First-principles data

r2SCAN predicts that hexagonal ScNbCN (space group P-6m2) has a ΔEf of -1.27 eV/atom. PBEsol gives Ba3Bi2O7 (space group I4/mmm) (+3% biaxial strain in the (001) plane) an average DOS within approximately ±0.4 eV of the Fermi level of 0.154 states/eV per atom, an elastic strain energy of 17.22 meV/atom and a mean in-plane stress σ∥ (positive = tensile) of 5.101 GPa. MACE-MPA-0 (machine-learned potential) gives cubic Be4FeGe (space group F-43m) a G_VRH of 99.22 GPa, a Young's modulus (Voigt–Reuss–Hill average) of 254.9 GPa, a stiffness matrix element C11 of 353.1 GPa, a stiffness matrix element C12 of 119.4 GPa, a stiffness matrix element C44 of 88.94 GPa and a Poisson's ratio (Hill) of 0.285. PBEsol predicts that V3Nb3Ge2Si (space group P-62m) (at 10 GPa) has an a-axis length of 6.679 Å, a lattice constant c of 3.306 Å, a ρ of 7.866 g/cm³, a mean NN distance of 2.491 Å, a smallest first-neighbour distance of vanadium of 2.369 Å and a longest V–X distance (X = first-shell neighbor) of 2.938 Å. LDA gives orthorhombic Al5Sb3Se3 (space group Pmm2) an orientationally averaged effective hole mass (harmonic average) of 0.266 m_0. HSE12s predicts that KHgBr3 (space group Pm-3m) has a computed energy band gap of 0.00 eV. r2SCAN gives trigonal TiV3In2Si2 (space group P3m1) a ΔEf of -0.02 eV/atom. r2SCAN gives YUO4 (space group P4/mmm) (+0.8% biaxial strain in the (001) plane) a max. atomic spin moment ms of 0.969 μB, an elastic strain energy of 2.471 meV/atom and a mean in-plane stress σ∥ (positive = tensile) of 3.869 GPa. r2SCAN gives LiScNbCoCu2Al3 (space group Pm) a computed energy band gap of 0.00 eV. LDA gives cubic Cs2TaBr6 (space group Fm-3m) a computed energy band gap of 0.00 eV. HSE06 gives monoclinic In2Ga3P4As (space group Cm) (uniaxial [100] strain of +1%) a computed energy band gap of 1.62 eV. AM05 gives tetragonal Ta3Nb3In2 (space group I4mm) (remark: doubtful: it includes the strain energy of another functional's geometry) a ΔEf of -0.01 eV/atom.